DFT results

[DFT-r2SCAN] TiSn₂Se₆ (space group C2/m), using the ZrSn₂Se₆ cell parameters (remark: doubtful: so small a gap may close between the k-points): calculated band gap = 0.02 eV
[DFT-PBEsol] Zr₂TiCu₂In₃ (space group Amm2): density of states within about 0.2 eV of the Fermi level = 0.769 states/eV per atom, spin polarisation near the Fermi level = -10.25 %, largest spin moment on one atom = 0.229 μB
[r2SCAN+rVV10] Ta₂Mn (space group I4/mcm): volume = 16.0 Å³ per atom
[DFT-r2SCAN] L12 Ni3Fe (space group Pm-3m), -2% uniaxial strain along [110]: density = 8.961 g/cm³, mean distance to the nearest neighbour = 2.435 Å, shortest distance from Fe to its first shell of neighbours = 2.435 Å, longest distance from Fe to its first shell of neighbours = 2.486 Å, mean transverse strain = 0.536 %
[DFT-HSE06] YNiB₂ (space group Amm2), under 2 GPa pressure: volume = 13.4 Å³ per atom
[HSE06+D3] Sr₂SeI₂ (space group P3̄m1): lowest optical phonon at the zone centre (negative if imaginary) = 43.32 cm⁻¹
[mBEEF] HfAu₃S₄ (space group P4̄3m): density of states within about 0.2 eV of the Fermi level = 0.862 states/eV per atom
[DFT-HSE06] Ga5PAs4 (space group I-4m2), -0.8% biaxial strain in the (001) plane: lattice constant a = 3.955 Å, lattice constant c = 28.39 Å, density = 5.081 g/cm³, mean distance to the nearest neighbour = 2.428 Å, shortest distance from Ga to its first shell of neighbours = 2.389 Å, longest distance from Ga to its first shell of neighbours = 2.446 Å
[DFT-PBEsol] Ti₄InC₂P (space group P6̄m2): volume = 13.5 Å³ per atom
[DFT-PBEsol] WCu2Ni (space group P4/mmm): volume = 12.4 Å³ per atom
[DFT-r2SCAN] delta-WN, [0001], [11̄00] shear strain component = +2.25%: lowest optical phonon at the zone centre (negative if imaginary) = 441.4 cm⁻¹
[r2SCAN+rVV10] CdZn₄SSe₄ (space group I4̄m2): volume = 22.9 Å³ per atom
[DFT-r2SCAN] KBaAgVSe₄ (space group I4̄): density of states within about 0.2 eV of the Fermi level = 0.319 states/eV per atom, spin polarisation near the Fermi level = 99.75 %, largest spin moment on one atom = 1.164 μB
[DFT-PBEsol] Pb₅SnS₂Te₄ (space group Pm), -1.2% biaxial strain parallel to (100): volume = 29.9 Å³ per atom
[DFT-r2SCAN] ZrV₂C₂ (space group Immm): formation energy = -0.79 eV per atom
[MS-PBEl] SrHg2Mg2 (space group I4/mmm): volume = 26.8 Å³ per atom